{"compound": "A15 Mo3Ga", "space_group": "Pm-3n", "system": "neutral Ga vacancy, 32-atom cell, Ga-rich", "method": "DFT (PBEsol)", "defect formation energy [eV]": 3.67}
{"compound": "monoclinic Ti3Pt2Pd3Si8", "space_group": "Pm", "system": "neutral Pt-on-Pd antisite (6-fold site), 32-atom cell, from the pure elements", "method": "DFT (r2SCAN)", "remark": "doubtful: it includes the strain energy of another functional's geometry", "defect formation energy [eV]": -0.43}
{"compound": "orthorhombic ordered Hf0.5Ti0.5Si", "space_group": "Pmc2_1", "system": "neutral H at an interstitial site, 32-atom cell, from the pure elements", "method": "rSCAN", "remark": "doubtful: it includes the strain energy of another functional's geometry", "defect formation energy [eV]": 0.23}
{"compound": "rhombohedral ordered LiTa0.5Nb0.5O3", "space_group": "R3", "system": "neutral Li-site vacancy (site 1 of 2), 40-atom cell, from the pure elements", "method": "DFT (PBEsol)", "defect formation energy [eV]": 5.16}
{"compound": "monoclinic ordered TiSi0.5Ge0.5", "space_group": "C2/m", "system": "neutral Ti-site vacancy, 28-atom cell, from the pure elements", "method": "DFT (PBEsol)", "remark": "doubtful: the cell's symmetry or starting geometry may have kept it from a lower structure", "defect formation energy [eV]": 1.88}
{"compound": "trigonal HfSn2S4Se2", "space_group": "P3m1", "system": "neutral Se-on-Sn antisite (next to 3 S and 3 Se), 36-atom cell, from the pure elements", "method": "r2SCAN+rVV10", "remark": "doubtful: it includes the strain energy of another functional's geometry", "defect formation energy [eV]": 2.14}
{"compound": "orthorhombic Hf4CN3", "space_group": "Cmmm", "system": "neutral Hf-site vacancy (next to 1 C and 5 N), 32-atom cell, from the pure elements", "method": "rev-vdW-DF2", "remark": "doubtful: it includes the strain energy of another functional's geometry", "defect formation energy [eV]": 3.34}
{"compound": "CdZrN2", "space_group": "R-3m", "system": "neutral Cu interstitial, 28-atom cell, from the pure elements", "method": "DFT (PBEsol)", "defect formation energy [eV]": 3.34}
{"compound": "monoclinic Ba3HfTi2O9", "space_group": "Cm", "system": "neutral O-site vacancy (site 1 of 6), 30-atom cell, from the pure elements", "method": "SevenNet-0 (machine-learned potential)", "defect formation energy [eV]": 5.01}
{"compound": "Pb2Ge5Si5", "space_group": "P3m1", "system": "neutral H interstitial, 36-atom cell, from the pure elements", "method": "DFT (r2SCAN)", "defect formation energy [eV]": 1.11}
{"compound": "tetragonal ordered CuIn0.5Ga0.5Te2", "space_group": "I-4", "system": "neutral interstitial In, 32-atom cell, from the pure elements", "method": "optB88-vdW", "remark": "doubtful: it includes the strain energy of another functional's geometry", "defect formation energy [eV]": 2.00}
{"compound": "W2GeSi3", "space_group": "Amm2", "system": "neutral Si vacancy (next to 5 Si and 5 W), 36-atom cell, from the pure elements", "method": "DFT (PBEsol)", "remark": "doubtful: it includes the strain energy of another functional's geometry", "defect formation energy [eV]": 2.83}
{"compound": "cubic TiNbCo4", "space_group": "F-43m", "system": "neutral Nb-site vacancy, 24-atom cell, from the pure elements", "method": "DFT (r2SCAN)", "remark": "doubtful: it includes the strain energy of another functional's geometry", "defect formation energy [eV]": 0.65}
{"compound": "trigonal ordered W0.5Mo0.5N", "space_group": "P3m1", "system": "neutral N-site vacancy (next to 1 Mo and 3 W), 36-atom cell, from the pure elements", "method": "r2SCAN+SOC", "remark": "doubtful: it includes the strain energy of another functional's geometry", "defect formation energy [eV]": 1.27}
{"compound": "skippenite (Bi2Se2Te)", "space_group": "R-3m", "system": "neutral Li at an interstitial site, 35-atom cell, from the pure elements", "method": "PET-OMat-S+D3(BJ) (machine-learned potential)", "defect formation energy [eV]": -1.45}
{"compound": "GaAlN2", "space_group": "P3m1", "system": "neutral Ga vacancy, 36-atom cell, from the pure elements", "method": "DFT (LDA)", "defect formation energy [eV]": 8.16}
{"compound": "zinc-blende SiGe", "space_group": "F-43m", "system": "neutral Ge interstitial, 32-atom cell, Ge-rich", "method": "PET-OMat-S (machine-learned potential)", "defect formation energy [eV]": 3.57}
{"compound": "Y3Sc2InP6", "space_group": "P3m1", "system": "neutral Y vacancy (site 3 of 3), 48-atom cell, from the pure elements", "method": "DFT (r2SCAN)", "defect formation energy [eV]": 6.63}
{"compound": "HfTiTe4", "space_group": "P-3m1", "system": "neutral H interstitial, 24-atom cell, from the pure elements", "method": "MACE-MPA-0 (machine-learned potential)", "remark": "doubtful: it includes the strain energy of another functional's geometry", "defect formation energy [eV]": 0.24}
{"compound": "hexagonal WTiSe4", "space_group": "P-6m2", "system": "neutral Se-site vacancy (next to 3 W), 24-atom cell, from the pure elements", "method": "rev-vdW-DF2", "defect formation energy [eV]": 3.46}
{"compound": "tetragonal Zn2GeO4", "space_group": "I-42d", "system": "neutral Zn-site vacancy, 28-atom cell, from the pure elements", "method": "DFT (PBEsol)", "defect formation energy [eV]": 6.45}
{"compound": "Ge2SiN4", "space_group": "P21/m", "system": "neutral Si vacancy, 28-atom cell, from the pure elements", "method": "PET-OMat-S (machine-learned potential)", "defect formation energy [eV]": 11.17}
{"compound": "4H-Ge", "system": "neutral vacancy (site 1 of 2), 32-atom cell, from the pure elements", "method": "Tersoff (force field)", "defect formation energy [eV]": 3.62}
{"compound": "orthorhombic In3SbBi2", "space_group": "Pmm2", "system": "neutral In-site vacancy (site 3 of 4), 24-atom cell, from the pure elements", "method": "DFT (LDA)", "remark": "doubtful: it includes the strain energy of another functional's geometry", "defect formation energy [eV]": 0.99}
{"compound": "triclinic ordered Ge0.4Si0.6", "space_group": "P-1", "system": "neutral Ge-site vacancy (next to 1 Ge and 3 Si), 30-atom cell, Ge-rich", "method": "RPBE", "remark": "doubtful: it includes the strain energy of another functional's geometry", "defect formation energy [eV]": 2.81}
{"compound": "trigonal ordered Mg0.5Zn0.5Se", "space_group": "P3m1", "system": "neutral Zn-site vacancy (site 1 of 3), 36-atom cell, from the pure elements", "method": "PBEsol+D3(BJ)", "remark": "doubtful: it includes the strain energy of another functional's geometry", "defect formation energy [eV]": 3.80}
{"compound": "TiMoAl6", "space_group": "C2/m", "system": "neutral Mo-on-Al antisite (next to 8 Al, 1 Mo and 3 Ti), 24-atom cell, from the pure elements", "method": "DFT (LDA)", "remark": "doubtful: it includes the strain energy of another functional's geometry", "defect formation energy [eV]": 1.32}
{"compound": "monoclinic LaYTa2O8", "space_group": "P2", "system": "neutral interstitial La, 24-atom cell, from the pure elements", "method": "MACE-MPA-0 (machine-learned potential)", "defect formation energy [eV]": 3.77}
{"compound": "rhombohedral Co3NiSi4", "space_group": "R3", "system": "neutral Si-site vacancy (next to 6 Co, 1 Ni and 6 Si), 32-atom cell, from the pure elements", "method": "optB88-vdW", "remark": "doubtful: it includes the strain energy of another functional's geometry", "defect formation energy [eV]": 0.85}
{"compound": "rhombohedral ZnSnAs2", "space_group": "R3m", "system": "neutral As-on-Zn antisite, 28-atom cell, from the pure elements", "method": "DFT (PBEsol)", "defect formation energy [eV]": 1.90}
{"compound": "tetragonal In2PN", "space_group": "P-4m2", "system": "neutral P-site vacancy, 32-atom cell, from the pure elements", "method": "DFT (r2SCAN)", "remark": "doubtful: it includes the strain energy of another functional's geometry", "defect formation energy [eV]": 1.36}
{"compound": "trigonal CoNi2Si6", "space_group": "P-3m1", "system": "neutral Si-on-Ni antisite, 36-atom cell, from the pure elements", "method": "DFT (PBE)", "remark": "doubtful", "defect formation energy [eV]": 3.02}